1. Hf1 O3 Sn1 (No. 148), 2D form, 2-layer stack: r²SCAN+rVV10 average nearest-neighbor distance 2.087 angstrom, separation of the outermost nuclei along the surface normal 11.24 angstrom, average interlayer spacing 6.830 angstrom
2. Mo1 Si4 Ti1 (No. 22), (110) slab, film thickness 8.2 Å: DFT-PBEsol (remark: doubtful: it includes the strain energy of another functional's geometry) specific surface energy 2.6 J/m²